Calculated properties

RuCo₅MoTa (P4/mmm, No. 123); DFT-PBEsol; elastic stiffness coefficient c33: 440.1 GPa; elastic stiffness coefficient c44: 200.1 GPa; Poisson's ratio (Hill): 0.266; longitudinal sound speed in the polycrystalline material: 6.507 km/s; aggregate shear-wave velocity V_S: 3.677 km/s; Debye characteristic temperature from elastic data: 534.3 K
half-Heusler SnPtMg; MACE-MPA-0 (machine-learned potential); modulus of rigidity (Hill average): 27.47 GPa; Young's modulus (Voigt–Reuss–Hill average): 73.72 GPa; elastic stiffness coefficient c11: 107.9 GPa; elastic stiffness coefficient c12: 62.65 GPa; elastic stiffness coefficient c44: 31.27 GPa; Poisson's ratio (Hill): 0.342
BiTi₂Nb₂Sb (I4mm, No. 107); DFT-PBEsol; frequency of the lowest Γ-point optical mode (negative values denote imaginary frequencies): 80.17 cm⁻¹
NbNaS₂ (P6̄m2, No. 187), -1% isotropic strain within the (0001) plane; DFT-PBEsol; directional harmonic mean hole mass ⟨1/m_h*⟩⁻¹: 0.673 m_0; strain energy: 2.273 meV atom⁻¹; mean in-plane normal stress in the tension-positive convention: -2.099 GPa